First-principles data

According to ωB97M-V//ωB97X-D3(BJ), the gas-phase electron-impact dissociative ionization e + CuClBr → CuCl⁺ + Br + 2e (remark: not checked against measurements) has a 0 K thermochemical threshold energy of 12.03 eV.